Simulation summary

1. interstitial In near a-SiO₂ on a-InGaZnO₄, model 2, 2.3 Å into the amorphous InGaZnO4 from interface 1, bonded to 4 O at charge +3: TASK (remark: one site in one model; shallow levels aren't counted; includes a wider rearrangement of the stack; the defect moves or rebonds away from this site) stable charge q between the valence and conduction band edges of a-InGaZnO₄ 3 e
2. amorphous oxide with a metal composition of In:Ga:Zn = 3:1:1, O atom (neighbours In at 2.01 Å (which has 5 O), In at 2.05 Å (5 O), In at 2.09 Å (5 O); 2.54 Å from the defect) at an O vacancy with one H 2.9 Å away (charge -1; as H on metal; the missing O was bonded to 2 In, 1 Ga and 1 Zn; the metals nearest to the vacant site are In at 1.4 Å, Ga at 1.7 Å, In at 2.5 Å, Zn at 2.5 Å and In at 3.6 Å): r2SCAN meta-GGA (remark: such values missed their lab check; a learned potential made the glass; metals trap two of the electrons, and in HSE06 such forms are almost never as stable as charge +1) ¹⁷O quadrupole coupling C_Q (eQV_zz/h) 4.77 MHz, EFG tensor asymmetry 0.59
3. amorphous Ga-Zn-O with Ga:Zn = 1:2, O atom (bonded to 4 Zn; 3.81 Å from the defect) at an O vacancy (charge +2; the missing O was bonded to 1 Ga and 3 Zn; nearest metals Zn at 2.5 Å, Zn at 2.7 Å, Zn at 2.8 Å, Zn at 2.9 Å and Ga at 3.0 Å): r2SCAN meta-GGA (remark: such values missed their lab check; a learned potential made the glass; includes a lasting rearrangement of the glass) ¹⁷O quadrupole coupling C_Q (eQV_zz/h) -1.92 MHz, EFG tensor asymmetry 0.01
4. a-SiO₂ terminated by OH at an areal density of 4.1 nm⁻², band of the wag of CH2 bonded to C and Si (one mode per cell) at the reacting site after the step O-H* + O-Si(nPr)Cl2* → (O)2Si(nPr)Cl* + HCl (earlier: Si(nPr)Cl3 binds at O-H and loses Cl as HCl), 1.5 nm² cell: GGA-PBEsol (remark: not checked against measurements; one small patch, and a learned potential made the glass; the product may have lower forms) IIR per cell (E ⊥ surface) 11 km/mol
5. β-Ga₂O₃ in C2/m, no. 12, zinc–zinc complex (Zn_Ga–Zn_Ga), in its lowest form at each charge: HSE06 hybrid DFT (remark: not checked against measurements) ΔE^f (q = 0, hydrostatic, ΔV/V0 = -1.5%) 151 meV, ΔE^f (q = 0, hydrostatic, ΔV/V0 = +1.5%) -152 meV, formation energy at -2% (001) biaxial strain relative to the unstrained crystal, q = 0 419 meV, formation energy at +2% (001) biaxial strain relative to the unstrained crystal, q = 0 -473 meV, change in defect formation energy at -1% strain under uniaxial stress along [100], charge state 0 123 meV, change in defect formation energy at +1% strain under uniaxial stress along [100], charge state 0 -124 meV
6. van der Waals bilayer of MoSSe in AbA BcB registry with the S sides of its two S-Mo-Se layers facing each other, at +2% biaxial strain, sites lettered from the bottom, anions in capitals: optB86b-vdW (remark: not checked against measurements; sensitive to the choice of valence shells) interlayer distance between facing atomic planes 2.965 Å
7. diamond cubic Si in Fd3̄m, no. 227, hydrogen–selenium complex (Hᵢ–Se_Si), in its lowest form at each charge: DD-r2SCAN (0/+1) CTL above the VBM 1.02 eV, pressure coefficient of the (+1/0) transition level relative to the valence band maximum -5 meV/GPa, shift per unit pressure of the (+1/0) trap depth measured from the conduction band edge, EC − ET -12 meV/GPa
8. amorphous In-Ga-Zn oxide (In:Ga:Zn = 1:3:2), O atom (of a hydroxyl; neighbours Ga at 1.91 Å (which has 5 O), Zn at 2.07 Å (5 O); H at 0.971 Å; 0.97 Å from the defect) at interstitial H (charge +1; as a hydroxyl; nearest metals Ga at 2.3 Å, Ga at 2.4 Å, Zn at 2.5 Å, Zn at 2.9 Å and Ga at 3.1 Å), 1 eV broadening, energy scale calibrated to ZnO's measured peak: LAK with a full core hole on r2SCAN geometries (remark: such values missed their lab check; a learned potential made the glass; includes a lasting rearrangement of the glass) O K-edge onset energy (σ = 0.25 Mb) 533.69 eV, intensity-weighted mean energy of the O K-edge absorption (528–548 eV) 539.38 eV, photon energy of the 1st of 3 absorption maxima at the oxygen K edge 536.1 eV, O K-edge NEXAFS peak energy (2nd peak out of 3) 540.2 eV, oxygen K-edge NEXAFS peak position (3rd peak out of 3) 542.2 eV